Calculated properties

Task: estimate the r²SCAN+rVV10 shifted to the HSE06 gap result for Bi3ScSe6 (space group P21/m, monoclinic).
Answer: calculated onset–gap separation (E_onset − E_gap) 0.28 eV, E_onset (direct absorption, α = 10/μm) 2.05 eV, α_dir(589 nm) 14 per μm and photovoltaic efficiency limit of a 0.5 μm film from direct optical transitions 23.5 %

Q: What does r²SCAN shifted to the HSE06 gap give for Rb2Rh(IO3)6 (space group R-3, rhombohedral)?
A: The calculated onset–gap separation (E_onset − E_gap) is 0.01 eV, the E_onset (direct absorption, α = 10/μm) is 2.96 eV, the α_dir(589 nm) is 0.013 per μm and the photovoltaic efficiency limit of a 0.5 μm film from direct optical transitions is 11.9 %.

Task: estimate the r²SCAN+rVV10 shifted to the HSE06 gap result for CsInSe2 (space group C2/c, monoclinic).
Answer: calculated onset–gap separation (E_onset − E_gap) 0.05 eV, E_onset (direct absorption, α = 10/μm) 3.43 eV, α_dir(589 nm) 0.00 per μm and photovoltaic efficiency limit of a 0.5 μm film from direct optical transitions 7.4 %

Q: What does r²SCAN+U+rVV10 shifted to the HSE06 gap give for Tl2MnIn2Cl6 (space group C2/m)?
A: The calculated onset–gap separation (E_onset − E_gap) is 0.48 eV, the E_onset (direct absorption, α = 10/μm) is 3.65 eV, the α_dir(589 nm) is 0.00 per μm and the photovoltaic efficiency limit of a 0.5 μm film from direct optical transitions is 4.0 %.

Task: estimate the r²SCAN shifted to the HSE06 gap result for Tm2NpN4 (space group Pbam, orthorhombic) (remark: 4f levels left out).
Answer: calculated onset–gap separation (E_onset − E_gap) 0.69 eV, E_onset (direct absorption, α = 10/μm) 3.47 eV, α_dir(589 nm) 0.00 per μm and photovoltaic efficiency limit of a 0.5 μm film from direct optical transitions 5.4 %

Q: What does r²SCAN+rVV10 shifted to the HSE06 gap give for USI3 (space group Imma, orthorhombic)?
A: The calculated onset–gap separation (E_onset − E_gap) is 0.26 eV, the E_onset (direct absorption, α = 10/μm) is 2.30 eV, the α_dir(589 nm) is 3.9 per μm and the photovoltaic efficiency limit of a 0.5 μm film from direct optical transitions is 22.9 %.

Task: estimate the r²SCAN+rVV10 shifted to the HSE06 gap result for CsBaAsSe4 (space group P21/m, monoclinic).
Answer: calculated onset–gap separation (E_onset − E_gap) 0.19 eV, E_onset (direct absorption, α = 10/μm) 2.77 eV, α_dir(589 nm) 4.5 per μm and photovoltaic efficiency limit of a 0.5 μm film from direct optical transitions 22.0 %

Task: estimate the r²SCAN shifted to the HSE06 gap result for Ra2Cu2US5 (space group C2/m).
Answer: calculated onset–gap separation (E_onset − E_gap) 0.19 eV, E_onset (direct absorption, α = 10/μm) 2.52 eV, α_dir(589 nm) 3.5 per μm and photovoltaic efficiency limit of a 0.5 μm film from direct optical transitions 19.9 %